crystal & symmetry & method & remark & enthalpy of mixing ΔH_mix from the Cm end members In3AlN2P2 and Ga3AlN2P2 [meV/atom] \\
\hline
In2GaAlN2P2 & P1 & LDA & doubtful: it includes the strain energy of another functional's geometry & -9.043 \\